Simulation summary

GeSi2C3 (Cm, monoclinic) (-1% biaxial strain in the (001) plane) was studied in DFT (PBEsol), where its maximum first-shell bond length around silicon equals 1.921 angstrom and its lattice strain perpendicular to the (001) planes equals 0.478 %.
Y2Fe4Si3Ge (Amm2, orthorhombic) was studied in r2SCAN meta-GGA, where its maximum first-shell bond length around silicon equals 2.246 angstrom.
SiSSe (C2/m, monoclinic) (at 1 GPa) was studied in HSE06+D3, where its maximum first-shell bond length around silicon equals 2.265 angstrom and its volume change equals -9.020 %.
Within r2SCAN meta-GGA, wurtz-stannite Ag2CdSiS4 (+2.4% biaxial strain in the (010) plane) is found to have a maximum first-shell bond length around silicon of 2.153 angstrom and a lattice strain perpendicular to the (010) planes of -2.879 %.
coesite (SiO2) (+1.2% biaxial strain in the (100) plane) was studied in r2SCAN meta-GGA, where its maximum first-shell bond length around silicon equals 1.627 angstrom and its lattice strain perpendicular to the (100) planes equals -0.567 %.
Sn3Si2Ge (Imm2, orthorhombic) (-0.5% biaxial strain in the (001) plane) was studied in HSE06 hybrid DFT, where its maximum first-shell bond length around silicon equals 2.604 angstrom and its lattice strain perpendicular to the (001) planes equals 0.423 %.
ordered Ge0.625Si0.375 (Cm, monoclinic) (-2% biaxial strain in the (010) plane) was studied in HSE06 hybrid DFT, where its maximum first-shell bond length around silicon equals 2.401 angstrom and its lattice strain perpendicular to the (010) planes equals 0.960 %.
Within r2SCAN meta-GGA, Si4CGe3 (Amm2, orthorhombic) is found to have a maximum first-shell bond length around silicon of 2.370 angstrom.
TiMoGe2Si2 (Amm2) (-1% uniaxial strain along [001]) was studied in r2SCAN meta-GGA, where its maximum first-shell bond length around silicon equals 2.714 angstrom and its strain averaged over the two transverse directions equals 0.235 %.
Within r2SCAN meta-GGA, GeSi5C2 (Pmm2) is found to have a maximum first-shell bond length around silicon of 2.288 angstrom.
Within HSE06+D3, HP1-SiS2 (+0.8% uniaxial strain along [010]) is found to have a maximum first-shell bond length around silicon of 2.132 angstrom.
Si3C (C2/m, monoclinic) (+1.5% biaxial strain in the (001) plane) was studied in DFT (PBEsol), where its maximum first-shell bond length around silicon equals 2.501 angstrom.
Within r2SCAN meta-GGA, FeB-type TiSi (+1% biaxial strain in the (001) plane) is found to have a maximum first-shell bond length around silicon of 2.760 angstrom and a lattice strain perpendicular to the (001) planes of -0.487 %.
TiGaSi (titanium gallium silicide) (Cmcm, orthorhombic) was studied in r2SCAN meta-GGA, where its maximum first-shell bond length around silicon equals 3.167 angstrom.
Within r2SCAN meta-GGA, ordered Si0.5Sn0.5 (Pmma, orthorhombic) (at 8 GPa) is found to have a maximum first-shell bond length around silicon of 2.514 angstrom and a volume change of -9.649 %.
Within r2SCAN meta-GGA, C54 TiSi2 (Fddd, orthorhombic) is found to have a maximum first-shell bond length around silicon of 2.791 angstrom.
Within r2SCAN meta-GGA, SnSiGe2 (Pm) (+2% uniaxial strain along [010]) is found to have a maximum first-shell bond length around silicon of 2.568 angstrom and a strain averaged over the two transverse directions of -0.410 %.
Within r2SCAN meta-GGA, Si2CSn (Fmm2, orthorhombic) (+3.6% biaxial strain in the (001) plane) is found to have a maximum first-shell bond length around silicon of 1.942 angstrom and a lattice strain perpendicular to the (001) planes of -2.258 %.
La2MnCoSi6 (lanthanum manganese cobalt silicide) (Amm2, orthorhombic) (-1.5% biaxial strain in the (001) plane) was studied in r2SCAN meta-GGA, where its maximum first-shell bond length around silicon equals 2.292 angstrom and its lattice strain perpendicular to the (001) planes equals 1.048 %.
SiC (Imm2) (+0.75% biaxial strain in the (010) plane) was studied in DFT (PBEsol), where its maximum first-shell bond length around silicon equals 1.937 angstrom and its lattice strain perpendicular to the (010) planes equals -0.274 %.
CrB-type YSi (Cmcm) (+1.6% uniaxial strain along [100]) was studied in r2SCAN meta-GGA, where its maximum first-shell bond length around silicon equals 2.491 angstrom and its strain averaged over the two transverse directions equals -0.375 %.
In2Si2S3O3 (P1, triclinic) (+1% uniaxial strain along [001]) was studied in HSE06 hybrid DFT, where its maximum first-shell bond length around silicon equals 1.646 angstrom and its strain averaged over the two transverse directions equals -0.247 %.
ordered Sn0.5Si0.5O2 (Cmmm, orthorhombic) (+1% biaxial strain in the (010) plane) was studied in r2SCAN meta-GGA, where its maximum first-shell bond length around silicon equals 1.874 angstrom and its lattice strain perpendicular to the (010) planes equals -0.219 %.
Si2CGe (Pmn2_1, orthorhombic) (+1.2% uniaxial strain along [010]) was studied in r2SCAN meta-GGA, where its maximum first-shell bond length around silicon equals 2.003 angstrom and its strain averaged over the two transverse directions equals -0.446 %.